Simulation summary

| formula | space group | case | theory | remark | result | experiment |
|---|---|---|---|---|---|---|
| CdHgSTe | R3m | - | DFT-LDA | - | volume 28.9 Å^3/atom | - |
| Ni2Cu3 | R-3m | Pt substituting for Ni, 25% Pt | DFT-LDA | - | density of states N(E) averaged over approximately EF ± 0.4 eV 0.786 states/eV per atom | - |
| Si5C3Ge2 | Cm | neutral Ge interstitial, 30-atom cell, μi = μi(pure element) | PET-OMat-S (machine-learned potential) | - | formation energy 5.03 eV | - |
| VRuN (vanadium ruthenium nitride) | I-4m2 | - | DFT (PBE) | - | ΔHf -0.31 eV atom⁻¹ | - |
| Zr2Sn2S5Se3 | Cm | neutral Se antisite on the Sn site (next to 4 S and 2 Se), 24-atom host supercell | HSE06 hybrid DFT | - | calculated maximum bandgap in the neighbourhood of the Fermi energy 0.783 eV; calculated energy of the lowest unoccupied state relative to the highest occupied state 0.783 eV | - |
| ordered Ga0.6Al0.4Sb | Cm | Mg-for-Ga substitution (site 1 of 3), 16.7% Mg doping | r2SCAN meta-GGA | - | calculated maximum bandgap in the neighbourhood of the Fermi energy 0.892 eV; calculated energy of the lowest unoccupied state relative to the highest occupied state 0.000 eV | Ga0.6Al0.4Sb (alloy, F-43m): band gap 1.16 eV (300 K, cast ingot, p-type 8.6e17 to 2.8e18 cm-3, optical) |
| 6H-silicon carbide | P63mc | neutral C antisite on the Si site (site 3 of 3), C-rich limit, 48-atom supercell | DFT (PBEsol) | - | formation energy 3.24 eV | - |
| GeBi2I2 | R-3m | - | DFT-LDA | - | GH 16.20 GPa; aggregate Young's modulus Y (VRH) 41.11 GPa; elastic constant C11 68.21 GPa; elastic constant C12 20.48 GPa; elastic constant C13 15.90 GPa; elastic constant C33 38.09 GPa | - |
| SnPtSSe3 | Pm | sheet, 1 layer | rev-vdW-DF2 | doubtful | electron affinity χ 4.80 eV | - |
| cristobalite-type boron phosphate | - | neutral B vacancy, 48-atom host supercell | r2SCAN meta-GGA | - | average outward displacement of the defect's nearest neighbors 0.131 Å; largest displacement of a host atom 0.210 Å | - |
| YScO3 | P3m1 | - | DFT (PBEsol) | doubtful: it includes the strain energy of another functional's geometry | ΔHf -3.57 eV atom⁻¹ | - |
| MnFeGe2 (manganese iron germanide) | P21 | - | PET-OMat-S (machine-learned potential) | - | GH 75.27 GPa; aggregate Young's modulus Y (VRH) 186.8 GPa | - |